DFT results

According to HSE, a tin–tungsten defect pair (Sn(Hf)–W(Hf)) in monoclinic hafnium(IV) oxide (charge +1, spin 1/2, about C1 symmetry, nucleus: Hf with 7 O at 2.03 to 2.24 Å, 3.29 Å from the atom with the most spin) (remark: hardly checked against measurements for such a metal; the isotropic part lacks core polarization) has a ¹⁷⁷Hf A-tensor eigenvalue of smallest magnitude of 5.89 MHz, a ¹⁷⁷Hf A-tensor eigenvalue of intermediate magnitude of 6.20 MHz and a principal component of A(¹⁷⁷Hf) with the largest absolute value of 7.16 MHz.